Calculated properties

Calculations on orthorhombic ZnScInSe3 (space group Cmcm, no. 63) with r²SCAN+rVV10 yield a conduction-band effective mass of 1.00 mₑ. With r2SCAN, we obtain for tetragonal ScNiIn5 (space group P4/mmm, no. 123) a bandwidth of hyperbolic dispersion of 0.00 eV and a mean interband ε″ (800–2500 nm) of 34. With r²SCAN+rVV10, we obtain for monoclinic Na3LiNp2Se6 (space group C2/m, no. 12) an E_f of -1.6 eV/atom. With r2SCAN, we obtain for CaHfRh2 (space group P4/mmm) an ε_1 at 633 nm of -3.2 and an imaginary relative permittivity (2nk) at 633 nm of 11. With r2SCAN, we obtain for CaMnOSe (space group Pnma) an unsigned quadrupole coupling constant (QCC) of Mn of 71.7 MHz, a highest Mn NQR frequency of 20.9 MHz, a V_zz at the O nucleus of 2.34 ×10²¹ V/m², a η of the EFG at O of 0.54, an unsigned quadrupole coupling constant (QCC) of O of 1.45 MHz and a highest O NQR frequency of 0.414 MHz. With r²SCAN+rVV10, we obtain for monoclinic C10H10N2O6 (space group P2_1/c, no. 14) an E_f of -0.5 eV/atom. With r2SCAN, we obtain for V4Mn2Ga3C3 (space group C2/c) a partial DOS of V 3d states at E_F per eV and V atom of 0.83, a partial DOS of Mn 3d states at E_F per eV and Mn atom of 0.49, a partial DOS of Ga 4s states at E_F per eV and Ga atom of 0.015, a partial DOS of Ga 4p states at E_F per eV and Ga atom of 0.12 and a partial DOS of C 2p states at E_F per eV and C atom of 0.049. Calculations on TaPt9Ga2 (space group P4/mmm) with r2SCAN yield an unsigned quadrupole coupling constant (QCC) of Ga of 2.28 MHz and a highest Ga NQR frequency of 1.14 MHz. Calculations on monoclinic CuZn5 (space group Cm, no. 8) with r2SCAN yield a R(450 nm) of 75 %, a R(550 nm) of 69 %, a R(633 nm) of 66 % and a R(650 nm) of 65 %. With r2SCAN, we obtain for orthorhombic Ca3ScSe4 (space group Cmmm, no. 65) a net spin moment of 0.0 Bohr magnetons per atom. With r²SCAN+rVV10, we obtain for monoclinic C2H10Br2N4OS2 (space group P2/c, no. 13) a bulk modulus B_0 of 15 GPa. Calculations on tetragonal LaMgSi2 (space group I4_1/amd, no. 141) with r2SCAN yield a wavelength of the dip in R(λ) of 460 nm and a reflectance at the dip of 50 %.